Calculated properties

scalar-relativistic LDA predicts that an isolated neutral Br–In atom pair (lowest electronic state found, relative to the separate atoms) (remark: not checked against measurements) has an interaction energy (0.7 Å apart) of 842.2 eV, an interaction energy (0.8 Å apart) of 514.3 eV, an interaction energy (0.9 Å apart) of 313.0 eV, an interaction energy (1 Å apart) of 193.4 eV, an interaction energy (1.1 Å apart) of 122.3 eV and an interaction energy (1.2 Å apart) of 78.68 eV.